orthorhombic CaHfO3 (Pnma) was studied in r²SCAN, where its electronic part of the relative permittivity at the r²SCAN level equals 4.09. Sc2Si2O7 (P21/c) was studied in r²SCAN, where its electronic part of the relative permittivity at the r²SCAN level equals 3.37. Within r²SCAN, ZnBaAsF (P4/nmm, tetragonal) is found to have an electronic part of the relative permittivity at the r²SCAN level of 6.95. Sc4O4Se3 (Amm2) was studied in r²SCAN, where its electronic part of the relative permittivity at the r²SCAN level equals 11.49.